Compound  Symmetry  Theory  Bulk modulus [GPa]
yttrium scandium nitride YScN2  C2/m  PET-MAD-S 1.6 (machine-learned potential)  159
Hf4Ti2C3N3  C2/m  PET-OMat-S (machine-learned potential)  239
InGaSe2  R3m  PBE+D3(BJ)  29
intermetallic HfZr2Ni3Al3  Amm2  SevenNet-l3i5 (machine-learned potential)  141
Nb2Si3C5  Imm2  PET-MAD-S 1.6 (machine-learned potential)  177
molybdenum indium telluride Mo3InTe3  P63/m  PET-OMAD-S (machine-learned potential)  37
MgZn3Sn2Si2N8  C2  PET-MAD-S 1.6 (machine-learned potential)  166
magnesium cadmium zinc oxide Mg2CdZn3O6  C2  MACE-MPA-0 (machine-learned potential)  111
Hf2SnSiO8  I-4m2  SevenNet-0+D3(BJ) (machine-learned potential)  200
GeCSi10  Cm  GFN1-xTB (tight binding)  93
magnesium cadmium selenide Mg5Cd2Se7  Immm  PET-OMat-S (machine-learned potential)  61
platinum palladium silicide Pt3PdSi2  C222  PET-OMat-S (machine-learned potential)  186
Hf3TiC2N2  P4mm  PET-OMAD-S (machine-learned potential)  244
CuAu-ordered AlGaAs2  -  PW91  66
CsRbO6Cl2  R3m  PBE  9
Cs2LaYZn2Te6  C2/m  PBE  16